* Si₃Ge (space group P-4m2) with 4.17% of the Si atoms replaced by Tl (1.5×10²¹ cm⁻³), ordered (non-random) alloy, ordered array of neutral dopants, site adjacent to 2 Si and 2 Ge atoms, undoped-host r2SCAN cell, site point group C2v, SOC off: r2SCAN (remark: not checked against measurements; another form is close in energy, and other methods may prefer it) cell volume times rms matrix element of the dopant potential between valence states separated by 0.81 Å⁻¹ and lying 0.34 eV from the band edge 180 eV Å³
* Mg-doped GaSb (F-43m, 5.5×10²⁰ cm⁻³, 3.12% of Ga sites substituted), neutral dopants in a periodic supercell, lattice constants fixed at the undoped r2SCAN+rVV10 values, without SOC: LAK on r²SCAN geometries (remark: not checked against measurements) cell volume times rms matrix element of the dopant potential between valence states separated by 0.52 Å⁻¹ and lying 0.30 eV from the band edge 51 eV Å³
* GaAlAs₂ (space group P-4m2) with 12.5% of the Ga atoms replaced by Be (1.4×10²¹ cm⁻³), non-SOC calculation, ordered alloy host at its undoped r2SCAN lattice constants, periodic neutral impurity array: LAK on r²SCAN geometries (remark: not checked against measurements) cell volume times rms matrix element of the dopant potential between valence states separated by 0.78 Å⁻¹ and lying 0.23 eV from the band edge 19 eV Å³
* 2H-WS₂ (space group P63/mmc) with V replacing 3.12% of the W atoms (5.7×10²⁰ cm⁻³), bulk layered material, ordered neutral dopants, lattice constants fixed at pristine r2SCAN+rVV10 values, SOC neglected: r²SCAN on r²SCAN+rVV10 geometries (remark: not checked against measurements) cell volume times rms matrix element of the dopant potential between valence states separated by 0.57 Å⁻¹ and lying 0.52 eV from the band edge 94 eV Å³
* GaSb (F-43m) at 6.25% C occupancy of the Sb site (1.1×10²¹ C atoms per cm³), neutral dopants in a periodic supercell, lattice constants fixed at the undoped r2SCAN+rVV10 values, without SOC: LAK on r²SCAN geometries (remark: not checked against measurements) cell volume times rms matrix element of the dopant potential between valence states separated by 0.73 Å⁻¹ and lying 0.32 eV from the band edge 120 eV Å³
* AlSb (F-43m) with Ge on 3.12% of the Sb sites (5.4×10²⁰ cm⁻³), periodic array of neutral dopants, at the undoped r2SCAN+rVV10 lattice, no spin-orbit coupling: TASK on r²SCAN geometries (remark: not checked against measurements) cell volume times rms matrix element of the dopant potential between valence states separated by 0.51 Å⁻¹ and lying 0.21 eV from the band edge 44 eV Å³